Simulation summary

At the transition-state theory on optB88-vdW//r²SCAN+rVV10 level, the reaction Ru(tmm)(CO)3 → C7H5O3Ru* + H* (by C-H scission; Ru(tmm)(CO)3 = tricarbonyl(trimethylenemethane)ruthenium) on Ir(111) (clean surface) (at a gas pressure of 10 Pa, in a 1.02 nm² simulation cell) (remark: r2SCAN+rVV10 missed its lab check on sticking probabilities; assumes that the H is carried off; the adsorbed molecule has a nearly broken bond; with estimated vibrations) shows a log10 of the net rate per site in s⁻¹ at 150 °C, ignoring competing reactions of 3.9, a log10 of the net rate per site in s⁻¹ at 250 °C, ignoring competing reactions of 4.2, a log10 of the net rate per site in s⁻¹ at 350 °C, ignoring competing reactions of 4.1 and a log10 of the net rate per site in s⁻¹ at 450 °C, ignoring competing reactions of 4.1.
At the transition-state theory on r²SCAN+rVV10 level, the reaction [C6H5N]H* + MoO2Cl2 → [C6H5N]MoO2Cl* + HCl at a full inhibitor layer of aniline (bound by aniline → C6H6N* + ½ H2; 2.6 per nm²) on bare Mo(110) (1.54 nm² cell, gas at 10 Pa) (remark: not checked against measurements; the adsorbed precursor is ionized, so this holds only at about one per cell; with estimated vibrations) shows a log10 of the net rate per site in s⁻¹ at 250 °C, ignoring competing reactions of -6.1, a log10 of the net rate per site in s⁻¹ at 400 °C, ignoring competing reactions of -5.0 and a log10 of the net rate per site in s⁻¹ at 550 °C, ignoring competing reactions of -4.3.
According to transition-state theory on optB88-vdW//r²SCAN+rVV10, the reaction [C2H3O2]* + Ru(tmm)(CO)3 → [C2H3O2]Ru(tmm)(CO)2* + CO (Ru(tmm)(CO)3 = tricarbonyl(trimethylenemethane)ruthenium) at a full inhibitor layer of acetic acid (bound by AcOH → C2H3O2* + ½ H2; 6.8 per nm²), less one molecule per cell, on bare Co(0001) (1.47 nm² cell, gas at 10 Pa) (remark: not checked against measurements; an upper limit; from a constrained structure, not a true saddle; the final products' energy is unknown; the true top may be higher; with estimated vibrations) has a log10 of the net rate per site in s⁻¹ at 150 °C, ignoring competing reactions of -12.6, a log10 of the net rate per site in s⁻¹ at 250 °C, ignoring competing reactions of -10.5 and a log10 of the net rate per site in s⁻¹ at 350 °C, ignoring competing reactions of -9.0.
At the transition-state theory on rev-vdW-DF2//r²SCAN+rVV10 level, the reaction HfI4 → HfI3* + I* at a full inhibitor layer of acetic acid (bound by AcOH → C2H3O2* + ½ H2; 7.6 per nm²) on Ru(0001) (clean surface) (at a gas pressure of 10 Pa, in a 1.57 nm² simulation cell) (remark: not checked against measurements; from a constrained structure, not a true saddle; the inhibitors move aside, over an unknown barrier; the top may be a constrained point on the way into the layer; with estimated vibrations) shows a log10 of the net rate per site in s⁻¹ at 150 °C, ignoring competing reactions of -13.5, a log10 of the net rate per site in s⁻¹ at 250 °C, ignoring competing reactions of -11.2 and a log10 of the net rate per site in s⁻¹ at 350 °C, ignoring competing reactions of -9.5.
At the transition-state theory on optB88-vdW//r²SCAN+rVV10 level, the reaction [C2F3O2]* + MoCl5 → Cl* + [C2F3O2]MoCl4 at a full inhibitor layer of CF3COOH (bound by CF3COOH + OH* → C2O2F3* + H2O; 3.4 per nm²) on amorphous SiO2 surface with an OH density of 4.1 nm⁻² (at a gas pressure of 10 Pa, in a 1.45 nm² simulation cell) (remark: not checked against measurements; one patch of a glass that a learned potential made; the slab has a lower form; with estimated vibrations) shows a log10 of the net rate per site in s⁻¹ at 250 °C, ignoring competing reactions of -10.0, a log10 of the net rate per site in s⁻¹ at 400 °C, ignoring competing reactions of -7.9 and a log10 of the net rate per site in s⁻¹ at 550 °C, ignoring competing reactions of -6.6.
According to transition-state theory on optB88-vdW//r²SCAN+rVV10, the reaction O-[C4H12NSi]* + HfCl4 → O-HfCl3* + [C4H12NSi]Cl at a full inhibitor layer of bis(dimethylamino)dimethylsilane (bound by SiMe2(NMe2)2 + H* → SiC4H12N* + C2H7N; 3.1 per nm²), less one molecule per cell, on amorphous Ta2O5 surface with an OH density of 4.7 nm⁻² (at a gas pressure of 10 Pa, in a 1.27 nm² simulation cell) (remark: not checked against measurements; one patch of a glass that a learned potential made; other bonds change too; the slab has a lower form; with estimated vibrations) has a log10 of the net rate per site in s⁻¹ at 150 °C, ignoring competing reactions of -9.9, a log10 of the net rate per site in s⁻¹ at 250 °C, ignoring competing reactions of -8.2 and a log10 of the net rate per site in s⁻¹ at 350 °C, ignoring competing reactions of -7.0.
At the transition-state theory on optB88-vdW//r²SCAN+rVV10 level, the reaction [C5H14NSi]* + HfCl4 → Cl* + [C5H14NSi]HfCl3* at a full inhibitor layer of (dimethylamino)trimethylsilane (bound by SiMe3(NMe2) → SiC5H14N* + ½ H2; 1.8 per nm²) on Pt(111) (clean surface) (at a gas pressure of 10 Pa, in a 1.67 nm² simulation cell) (remark: not checked against measurements; from a constrained structure, not a true saddle; the product can fall back, so it assumes a further step that takes 1 s; the top may be a constrained point on the way into the layer; with estimated vibrations) shows a log10 of the net rate per site in s⁻¹ at 150 °C, ignoring competing reactions of -4.6, a log10 of the net rate per site in s⁻¹ at 250 °C, ignoring competing reactions of -6.1 and a log10 of the net rate per site in s⁻¹ at 350 °C, ignoring competing reactions of -7.1.
According to transition-state theory on rev-vdW-DF2//r²SCAN+rVV10, the reaction HfCp(NMe2)3 → C11H22HfN3* + H* (by C-H scission; HfCp(NMe2)3 = (cyclopentadienyl)tris(dimethylamido)hafnium) at a full inhibitor layer of 2,2,6,6-tetramethyl-3,5-heptanedione (enol) (bound by Hthd → C11H19O2* + ½ H2; 1.3 per nm²), less one molecule per cell, on bare W(110) (1.48 nm² cell, gas at 10 Pa) (remark: not checked against measurements; with estimated vibrations) has a log10 of the net rate per site in s⁻¹ at 150 °C, ignoring competing reactions of 4.1, a log10 of the net rate per site in s⁻¹ at 250 °C, ignoring competing reactions of 4.1 and a log10 of the net rate per site in s⁻¹ at 350 °C, ignoring competing reactions of 4.0.
At the transition-state theory on r²SCAN+rVV10 level, the reaction Hf(NEtMe)4 → HfC12H32N4(H)* (in which the surface's O-H bond parts, with what it took from the surface in brackets; Hf(NEtMe)4 = tetrakis(ethylmethylamido)hafnium) at a full inhibitor layer of butylphosphonic acid (bound by BuPO3H2 + OH* → PC4H10O3* + H2O; 3.3 per nm²) on amorphous HfO2 with 6.7 OH per nm² (1.19 nm² cell, gas at 10 Pa) (remark: not checked against measurements; an unconfirmed saddle; one patch of a glass that a learned potential made; the product can fall back, so it assumes a further step that takes 1 s; with estimated vibrations) shows a log10 of the net rate per site in s⁻¹ at 150 °C, ignoring competing reactions of -19.9, a log10 of the net rate per site in s⁻¹ at 250 °C, ignoring competing reactions of -20.0 and a log10 of the net rate per site in s⁻¹ at 350 °C, ignoring competing reactions of -20.1.
According to transition-state theory on optB88-vdW//r²SCAN+rVV10, the reaction O-[C4H12NSi]* + Mo(NMe2)4 → O-Mo(NMe2)3* + [C4H12NSi]NMe2 (Mo(NMe2)4 = tetrakis(dimethylamido)molybdenum) at a full inhibitor layer of bis(dimethylamino)dimethylsilane (bound by SiMe2(NMe2)2 + H* → SiC4H12N* + C2H7N; 1.8 per nm²) on amorphous Al2O3 surface with an OH density of 7.2 nm⁻² (at a gas pressure of 10 Pa, in a 1.11 nm² simulation cell) (remark: not checked against measurements; an unconfirmed saddle; its electronic state is in doubt; one patch of a glass that a learned potential made; the slab has a lower form; with estimated vibrations) has a log10 of the net rate per site in s⁻¹ at 150 °C, ignoring competing reactions of -26.2, a log10 of the net rate per site in s⁻¹ at 250 °C, ignoring competing reactions of -22.2 and a log10 of the net rate per site in s⁻¹ at 350 °C, ignoring competing reactions of -19.5.
According to transition-state theory on HSE06-D3(BJ)//r²SCAN+rVV10, the reaction Si-H* + Si3H8 → Si-SiH3* + SiH3(SiH3) on dimerized Si(100)-(2×1) surface saturated with one H atom per dimer atom (at a gas pressure of 10 Pa, in a 1.18 nm² simulation cell) (remark: r2SCAN+rVV10 missed its lab check on sticking probabilities) has a log10 of the net rate per site in s⁻¹ at 150 °C, ignoring competing reactions of -19.4, a log10 of the net rate per site in s⁻¹ at 250 °C, ignoring competing reactions of -15.7, a log10 of the net rate per site in s⁻¹ at 350 °C, ignoring competing reactions of -13.2 and a log10 of the net rate per site in s⁻¹ at 450 °C, ignoring competing reactions of -11.3.
According to transition-state theory on r²SCAN+rVV10, the reaction MoO2Cl2 → MoO2Cl* + Cl* at a full inhibitor layer of trichloro(propyl)silane (bound by Si(nPr)Cl3 → SiC3H7Cl2* + Cl*; 1.7 per nm²), less one molecule per cell, on clean TiN (100) facet (at a gas pressure of 10 Pa, in a 1.78 nm² simulation cell) (remark: not checked against measurements; its electronic state is in doubt; the product can fall back, so it assumes a further step that takes 1 s; with estimated vibrations) has a log10 of the net rate per site in s⁻¹ at 250 °C, ignoring competing reactions of -8.4, a log10 of the net rate per site in s⁻¹ at 400 °C, ignoring competing reactions of -6.3 and a log10 of the net rate per site in s⁻¹ at 550 °C, ignoring competing reactions of -5.0.
At the transition-state theory on optB88-vdW//r²SCAN+rVV10 level, the reaction H2 → H* + H* on model native oxide of Mo: a-MoO3, 4.1 OH nm⁻² (at a gas pressure of 10 Pa, in a 1.46 nm² simulation cell) (remark: r2SCAN+rVV10 missed its lab check on barriers; one patch of a glass that a learned potential made; the product can fall back, so it assumes a further step that takes 1 s; with estimated vibrations) shows a log10 of the net rate per site in s⁻¹ at 150 °C, ignoring competing reactions of -24.8, a log10 of the net rate per site in s⁻¹ at 250 °C, ignoring competing reactions of -22.2, a log10 of the net rate per site in s⁻¹ at 350 °C, ignoring competing reactions of -20.5 and a log10 of the net rate per site in s⁻¹ at 450 °C, ignoring competing reactions of -19.3.
At the transition-state theory on r²SCAN+rVV10 level, the reaction [C2F3O2]* + Ru(tmm)(CO)3 → [C2F3O2]Ru(tmm)(CO)2* + CO (Ru(tmm)(CO)3 = tricarbonyl(trimethylenemethane)ruthenium) at a full inhibitor layer of CF3COOH (bound by CF3COOH → C2O2F3* + ½ H2; 6.1 per nm²) on bare Cu(111) (1.48 nm² cell, gas at 10 Pa) (remark: not checked against measurements; a higher saddle may lie on the way; a spectator ligand has slipped on or left its metal; with estimated vibrations) shows a log10 of the net rate per site in s⁻¹ at 150 °C, ignoring competing reactions of -29.3, a log10 of the net rate per site in s⁻¹ at 250 °C, ignoring competing reactions of -23.9 and a log10 of the net rate per site in s⁻¹ at 350 °C, ignoring competing reactions of -20.1.
According to transition-state theory on r²SCAN+rVV10, the reaction [C4H9O3P]H* + Ru(EtCp)2 → [C4H9O3P]Ru(EtCp)* + EtCpH (Ru(EtCp)2 = bis(ethylcyclopentadienyl)ruthenium) at a full inhibitor layer of butylphosphonic acid (bound by BuPO3H2 + OH* → PC4H10O3* + H2O; 3.4 per nm²) on amorphous TiO2 surface with an OH density of 4.1 nm⁻² (at a gas pressure of 10 Pa, in a 1.46 nm² simulation cell) (remark: not checked against measurements; one patch of a glass that a learned potential made; with estimated vibrations) has a log10 of the net rate per site in s⁻¹ at 150 °C, ignoring competing reactions of -24.8, a log10 of the net rate per site in s⁻¹ at 250 °C, ignoring competing reactions of -20.4 and a log10 of the net rate per site in s⁻¹ at 350 °C, ignoring competing reactions of -17.4.
At the transition-state theory on rev-vdW-DF2//r²SCAN+rVV10 level, the reaction O-H* + Mo(NtBu)2(NMe2)2 → O-Mo(NtBu)(NHtBu)(NMe2)2* (Mo(NtBu)2(NMe2)2 = bis(tert-butylimido)bis(dimethylamido)molybdenum) on β-Si3N4(0001) with 6.0 OH and 6.0 NH per nm² (1.50 nm² cell, gas at 10 Pa) (remark: this method missed its lab check on sticking probabilities; a lower path may exist; the product can fall back, so it assumes a further step that takes 1 s; the slab has a lower form; with estimated vibrations) shows a log10 of the net rate per site in s⁻¹ at 150 °C, ignoring competing reactions of -6.7, a log10 of the net rate per site in s⁻¹ at 250 °C, ignoring competing reactions of -8.8, a log10 of the net rate per site in s⁻¹ at 350 °C, ignoring competing reactions of -10.3 and a log10 of the net rate per site in s⁻¹ at 450 °C, ignoring competing reactions of -11.3.